DFT results

* carbon (space group No. 227), substitutional S on the C site at the 30° Shockley partial dislocation, Burgers vector 1/6⟨112⟩, line along ⟨110⟩, glide plane (111), core structure: glide set, with its core atoms paired along the line, one defect per 10.1 Å of line: r2SCAN meta-GGA (remark: this method missed its lab check in Si) binding energy to the dislocation (positive if they attract, Fermi level at mid-gap, charge 0 at the core and +1 in the bulk) 3.83 eV, binding energy to the dislocation (positive if they attract, charge +2) 1.25 eV, binding energy to the dislocation (positive if they attract, charge +1) 2.95 eV, binding energy to the dislocation (positive if they attract, charge 0) 4.82 eV, binding energy to the dislocation (positive if they attract, charge -1) 5.29 eV
* silicon (space group No. 227), positive (interstitial-type) Frank partial with an Zr interstitial, Burgers vector 1/3⟨111⟩, line along ⟨110⟩, fault plane (111), core structure: 5/7 ring, with every atom fourfold, one defect per 15.4 Å of line: r2SCAN meta-GGA (remark: this method missed its lab check) binding energy to the dislocation (positive if they attract, Fermi level 0.16 eV above the valence band) 1.63 eV, binding energy to the dislocation (positive if they attract, Fermi level 0.42 eV above the valence band) 1.80 eV
* SiC (space group P63mc), Nb on Si's site at the C core of the basal 90° Shockley partial, 4H polytype, Burgers vector 1/3⟨1-100⟩, line along ⟨11-20⟩, glide plane (0001), core structure: glide set, with the double-period reconstruction, one defect per 12.3 Å of line: dielectric-dependent r2SCAN hybrid on r2SCAN geometries (remark: the same calculation in r2SCAN missed its lab check in Si) binding energy to the dislocation (positive if they attract, Fermi level at mid-gap, charge -1 at the core and +1 in the bulk) 1.41 eV
* indium phosphide (space group No. 216), beryllium interstitial at the In-core 30-degree Shockley partial, Burgers vector 1/6⟨112⟩, line along ⟨110⟩, glide plane (111), core structure: glide set, with its core atoms paired along the line, one defect per 16.7 Å of line: HSE06 on r2SCAN geometries (remark: the same calculation in r2SCAN missed its lab check in Si; the core shifts or is rebuilt, so it depends on the defects' spacing; includes the potential of a charged line, which depends on the cell) binding energy to the dislocation (positive if they attract, Fermi level 0.83 eV above the valence band) 1.07 eV, binding energy to the dislocation (positive if they attract, Fermi level 1.33 eV above the valence band) 1.60 eV